{"formula": "SiH₂I₂* dissociation to SiH₂I* + I* on the Ru/Si termination of CsCl-type RuSi(110), Cl-precovered at 7.2 nm⁻²", "case": "0.97 nm² cell", "xc": "harmonic transition-state theory on optB88-vdW//rev-vdW-DF2", "remark": "the same calculation in rev-vdW-DF2 missed its lab check on clean surfaces' barriers; the surface itself rearranges; any barrier to entering the layer is left out; only an estimate, as no saddle converged", "log10 of the unblocked reaction probability per gas-surface encounter at 300 °C (no blocking by the layer)": -1.4}
{"formula": "dissociation of adsorbed SiH₃CH₃ into adsorbed SiH₂CH₃ and H on the F-covered, Si-terminated TaSi₂(10-12) surface (15.7 F nm⁻²)", "case": "1.53 nm² cell", "xc": "harmonic transition-state theory on r²SCAN+rVV10//rev-vdW-DF2", "remark": "the same calculation in rev-vdW-DF2 missed its lab check on clean surfaces' barriers; the layer has a lower arrangement that the search missed; the surface itself rearranges; counts from the reactant's rearranged layer; the search may have missed a lower arrangement of the layer; may include a further rebuilding of the surface; any barrier to entering the layer is left out", "log10 of the unblocked reaction probability per gas-surface encounter at 300 °C (no blocking by the layer)": -4.0}
{"formula": "loss of one H atom from adsorbed CH₃CH₂OH to the Ru(0001) surface, leaving CH₃CHOH* and H*, at a CH₂CHCH₂ precoverage of 2.9 per nm²", "case": "1.02 nm² cell", "xc": "harmonic transition-state theory on optB88-vdW//rev-vdW-DF2", "remark": "the same calculation in rev-vdW-DF2 missed its lab check on clean surfaces' barriers; any barrier to entering the layer is left out", "log10 of the unblocked reaction probability per gas-surface encounter at 300 °C (no blocking by the layer)": -5.7}
{"formula": "loss of one H atom from adsorbed Ir(CH₂CHCH₂)₃ to the Ir(211) surface, leaving Ir(CH₂CHCH₂)₂(CH₂CCH₂)* and H*, at a CO precoverage of 7.7 per nm²", "case": "1.82 nm² cell", "xc": "harmonic transition-state theory on r²SCAN+rVV10//rev-vdW-DF2", "remark": "the same calculation in rev-vdW-DF2 missed its lab check on clean surfaces' barriers; any barrier to entering the layer is left out; may be too fast, as any rise to the separated fragments isn't counted", "log10 of the unblocked reaction probability per gas-surface encounter at 300 °C (no blocking by the layer)": 0.0}
{"formula": "dissociation of adsorbed SiH₃N(CH₃)₂ into adsorbed SiH₂N(CH₃)₂ and H on the Cl-covered, Si-terminated CoSi₂(111) surface (9.0 Cl nm⁻²)", "case": "1.12 nm² cell", "xc": "harmonic transition-state theory on RPBE//rev-vdW-DF2", "remark": "the surface itself rearranges; the layer rearranges into a higher form than its reference, and a lower one may exist; may include a further rebuilding of the surface; may be too fast, as any rise to the separated fragments isn't counted", "log10 of the unblocked reaction probability per gas-surface encounter at 300 °C (no blocking by the layer)": -22.9}
{"formula": "reaction AlH3(N(CH3)3)* → AlH2(N(CH3)3)* + H* on Al-terminated θ-CuAl2(001) precovered with 21.9 Cu per nm²", "case": "1.46 nm² cell", "xc": "harmonic transition-state theory on RPBE//rev-vdW-DF2", "remark": "the layer has a lower arrangement that the search missed; the surface itself rearranges; counts from the reactant's rearranged layer; the layer is metastable; may be too fast, as any rise to the separated fragments isn't counted", "base-10 logarithm of the reactive sticking coefficient at 300 °C": 0.0}
{"formula": "the reaction NiCp(NO)* → Ni(NO)* + (Cp)* on Al/Ni-terminated NiAl(110) precovered with 22.4 Ni per nm²", "case": "0.94 nm² cell", "xc": "harmonic transition-state theory on rev-vdW-DF2", "remark": "this method missed its lab check on clean surfaces' barriers; the surface itself rearranges; the layer rearranges into a higher form than its reference, and a lower one may exist; only an estimate, as no saddle converged; may be too fast, as any rise to the separated fragments isn't counted", "base-10 logarithm of the reactive sticking coefficient at 300 °C": 0.0}
{"formula": "the reaction H2O2* → 2 OH* on Rh(111) precovered with 2.5 Me-amd per nm²", "case": "1.57 nm² cell, Me-amd: N,N'-dimethylacetamidinate", "xc": "harmonic transition-state theory on r²SCAN+rVV10//rev-vdW-DF2", "remark": "the same calculation in rev-vdW-DF2 missed its lab check on clean surfaces' barriers; any barrier to entering the layer is left out; the slab's lower magnetic state isn't used", "log10 of the unblocked reaction probability per gas-surface encounter at 300 °C (no blocking by the layer)": 0.0}
{"formula": "dissociation of adsorbed SiHCl₃ into SiCl₃* and H* on the Co/Si-terminated (100) surface of CoSi at a Cp precoverage of 1.9 nm⁻²", "case": "1.56 nm² cell", "xc": "harmonic transition-state theory on r²SCAN+rVV10//rev-vdW-DF2", "remark": "the same calculation in rev-vdW-DF2 missed its lab check on clean surfaces' barriers; any barrier to entering the layer is left out; the slab's lower magnetic state isn't used; may be too fast, as any rise to the separated fragments isn't counted", "log10 of the unblocked reaction probability per gas-surface encounter at 300 °C (no blocking by the layer)": -1.3}
{"formula": "RhCl(CO)₂* dissociation to Rh(CO)₂* + Cl* on the Si-terminated (011) surface of MnP-type RhSi, axes ordered b < a < c, with a precoverage of 12.6 Si per nm²", "case": "1.58 nm² cell", "xc": "harmonic transition-state theory on r²SCAN+rVV10//rev-vdW-DF2", "remark": "the same calculation in rev-vdW-DF2 missed its lab check on clean surfaces' barriers; the saddle has no imaginary mode on a rigid slab; the search may have missed a lower arrangement of the layer; the saddle is mainly another motion than the bond's breaking; may be too fast, as any rise to the separated fragments isn't counted", "base-10 logarithm of the reactive sticking coefficient at 300 °C": 0.0}
{"formula": "surface reaction CpAl(CH₃CH(CH₂)CH₃)2(ads) → CpAl(CH₃CH(CH₂)CH₃)(ads) + CH₃CH(CH₂)CH₃(ads) on Al/Ru-terminated RuAl(110)", "xc": "harmonic transition-state theory on optB88-vdW//rev-vdW-DF2", "remark": "the same calculation in rev-vdW-DF2 missed its lab check on barriers; the barrier may be too low, as DFT didn't follow the whole path", "base-10 logarithm of the reactive sticking coefficient at 300 °C": 0.0}
{"formula": "reaction Mo(N(CH₃)₂)4* → Mo(CH₃NCH₂)(N(CH₃)₂)3* + H* on Mo(110) precovered with 5.7 CH₃ per nm²", "case": "1.75 nm² cell", "xc": "harmonic transition-state theory on r²SCAN+rVV10//rev-vdW-DF2", "remark": "the same calculation in rev-vdW-DF2 missed its lab check on clean surfaces' barriers; any barrier to entering the layer is left out; may be too fast, as any rise to the separated fragments isn't counted", "log10 of the unblocked reaction probability per gas-surface encounter at 300 °C (no blocking by the layer)": -5.4}
{"formula": "reaction Si2H6* → SiH3SiH2* + H* on Si-terminated PtSi(011) (axes b < a < c) precovered with 4.4 PF3 per nm²", "case": "1.58 nm² cell", "xc": "harmonic transition-state theory on rev-vdW-DF2", "remark": "this method missed its lab check on clean surfaces' barriers; the layer has a lower arrangement that the search missed; the barrier may be too high, as the path starts above the reactants' lowest state; counts from the reactant's rearranged layer; the top may be too high, as its layer is in a higher form than the reactant's; the search may have missed a lower arrangement of the layer", "log10 of the unblocked reaction probability per gas-surface encounter at 300 °C (no blocking by the layer)": -13.8}
{"formula": "reaction Ti(CH3)2Cp2* → Ti(cyclo[CCHCHCHCH])(CH3)2(Cp)* + H* on Si-terminated C54-TiSi2(111) precovered with 13.2 H per nm²", "case": "1.82 nm² cell", "xc": "harmonic transition-state theory on RPBE//rev-vdW-DF2", "remark": "the layer has a lower arrangement that the search missed; the surface itself rearranges; counts from the reactant's rearranged layer; the top may be too high, as its layer is in a higher form than the reactant's; the search may have missed a lower arrangement of the layer; may include a further rebuilding of the surface; may be too fast, as any rise to the separated fragments isn't counted", "log10 of the unblocked reaction probability per gas-surface encounter at 300 °C (no blocking by the layer)": -26.1}
{"formula": "decomposition of surface-bound NbCl₅ to surface-bound NbCl₄ and Cl on Si-terminated NbSi₂(10-12) bearing an Cl precoverage of 7.8 per nm²", "case": "1.53 nm² cell", "xc": "harmonic transition-state theory on RPBE//rev-vdW-DF2", "remark": "the layer has a lower arrangement that the search missed; the saddle has no imaginary mode on a rigid slab; the surface itself rearranges; the layer rearranges into a higher form than its reference, and a lower one may exist; may be too fast, as any rise to the separated fragments isn't counted", "log10 of the unblocked reaction probability per gas-surface encounter at 300 °C (no blocking by the layer)": -53.0}
{"formula": "dissociation of SiH₂I₂* into SiHI₂* and H* on the Si-terminated (112) surface of tetragonal WSi₂ precovered with 14.5 Si/nm²", "case": "1.24 nm² cell", "xc": "harmonic transition-state theory on rev-vdW-DF2", "remark": "this method missed its lab check on clean surfaces' barriers; the surface itself rearranges; the layer rearranges into a lower form than its reference; the search may have missed a lower arrangement of the layer", "base-10 logarithm of the reactive sticking coefficient at 300 °C": -0.2}
{"formula": "reaction Ti(CH3)Cl3* → Ti(CH2)Cl3* + H* on Al-terminated γ-TiAl(110) precovered with 6.6 C2H5 per nm²", "case": "1.37 nm² cell", "xc": "harmonic transition-state theory on r²SCAN+rVV10//rev-vdW-DF2", "remark": "the same calculation in rev-vdW-DF2 missed its lab check on clean surfaces' barriers; the surface itself rearranges; the layer rearranges into a higher form than its reference, and a lower one may exist; may include a further rebuilding of the surface; the slab's lower magnetic state isn't used; may be too fast, as any rise to the separated fragments isn't counted", "log10 of the unblocked reaction probability per gas-surface encounter at 300 °C (no blocking by the layer)": -24.4}
{"formula": "dissociation of adsorbed MoOCl₄ into adsorbed MoOCl₃ and Cl on I-covered, Si-terminated tetragonal MoSi₂(112) (5.6 I nm⁻²)", "case": "1.24 nm² cell", "xc": "harmonic transition-state theory on r²SCAN+rVV10//rev-vdW-DF2", "remark": "the same calculation in rev-vdW-DF2 missed its lab check on clean surfaces' barriers; the surface itself rearranges; the layer rearranges into a higher form than its reference, and a lower one may exist; the search may have missed a lower arrangement of the layer; any barrier to entering the layer is left out; may be too fast, as any rise to the separated fragments isn't counted", "log10 of the unblocked reaction probability per gas-surface encounter at 300 °C (no blocking by the layer)": 0.0}
{"formula": "the reaction Sc(Me-amd)3* → Sc(Me-amd)2* + Me-amd* on Al/Sc-terminated Al3Sc(111) precovered with 6.9 H per nm²", "case": "2.03 nm² cell, Me-amd: N,N'-dimethylacetamidinate", "xc": "harmonic transition-state theory on RPBE//rev-vdW-DF2", "remark": "the layer rearranges into a higher form than its reference, and a lower one may exist; the search may have missed a lower arrangement of the layer; may be too fast, as any rise to the separated fragments isn't counted", "log10 of the unblocked reaction probability per gas-surface encounter at 300 °C (no blocking by the layer)": -20.7}
{"formula": "reaction NiCp(NO)* → Ni(cyclo[CCHCHCHCH])(NO)* + H* on Ni-terminated δ-Ni2Si(100) (axes b < a < c) precovered with 7.6 H per nm²", "case": "1.05 nm² cell", "xc": "harmonic transition-state theory on optB88-vdW//rev-vdW-DF2", "remark": "the same calculation in rev-vdW-DF2 missed its lab check on clean surfaces' barriers; the barrier may be too high, as the path starts above the reactants' lowest state; the layer rearranges into a higher form than its reference, and a lower one may exist; may be too fast, as any rise to the separated fragments isn't counted", "log10 of the unblocked reaction probability per gas-surface encounter at 300 °C (no blocking by the layer)": 0.0}